| formula | symmetry | system | functional | result |
|---|---|---|---|---|
| Pd8SbZn2 | C2/m, no. 12 | - | DFT-r2SCAN | a 13.84 Å; unit cell dimension b 4.093 Å; length of lattice vector c 6.127 Å; density 11.01 g/cm^3; mean NN distance 2.596 Å; conventional unit cell angle β 106.5 degrees |
| Rb2RuCl5Br | I4mm | - | DFT-PBEsol | ΔEf -1.27 eV/atom |
| C4Nb2Ta2Ti | Cm, no. 8 | - | DFT-HSE06 | calculated bandgap energy 0.00 eV |
| AuIn2La3Mg3 | P-62m, no. 189 | - | HSE03 | calculated bandgap energy 0.00 eV |
| Sn3Te3Y10 | P-62m, no. 189 | neutral Sn-on-Te antisite defect (Sn_Te), 32-atom simulation cell | DFT-r2SCAN | density of electronic states g(E) within roughly 0.4 eV on either side of the Fermi level 0.704 states/eV per atom |
| CaGd2O4 | Fd-3m, no. 227 | neutral vacant Gd site (Va_Gd), 28-atom cell, chemical potentials of the pure elements | DFT-PBEsol | E_form 11.87 eV |
| AsSc4Se4 | I4/m, no. 87 | - | DFT-r2SCAN | volume per atom 22.5 Å³ per atom |
| CaS2Sc | R-3m, no. 166 | - | TPSS | density of electronic states g(E) within roughly 0.4 eV on either side of the Fermi level 0.412 states/eV per atom |
| ZrTiSe4 | P2/m | Mg substituting for Ti, 1 in 4 | rVV10 | density of electronic states g(E) within roughly 0.4 eV on either side of the Fermi level 0.338 states/eV per atom |
| As3B5Sb2(100) surface | C2, no. 5 | 3.9 Å slab | DFT-HSE06 | calculated bandgap energy 0.00 eV |
| monoclinic aluminum niobate | C2/m, no. 12 | Ta substituting for Al (Ta_Al), on 1 of 6 sublattice sites | DFT-PBEsol | total spin magnetic moment of the cell 1.993 Bohr magnetons; max. atomic spin moment ms 0.295 Bohr magnetons |
| ClIRb | P-1, no. 2 | Ca substituting for Rb (Ca_Rb), on 1 of 10 sublattice sites | DFT (LDA) | total spin magnetic moment of the cell 1.001 Bohr magnetons; max. atomic spin moment ms 0.301 Bohr magnetons |